Simulation summary

| Crystal | System | Theory | Remark | Transition-state energy relative to the gas-phase molecule and pristine glass [eV] |
|---|---|---|---|---|
| hydrogenated amorphous silicon carbonitride (SiCN:H) with 39% H (modelled as Si36N22C28H54) | reaction Si-CH3 + HCl → Si-Cl + CH4 of one molecule with one Si-CH3 bond, lowest found in a search over such bonds | PBE0-D3(BJ) on r²SCAN+rVV10 geometries | barely checked against measurements; the glass is a bond-switching model; probably about 0.2 eV too low, to judge by coupled cluster on molecules; a higher saddle may lie on the way | 0.67 |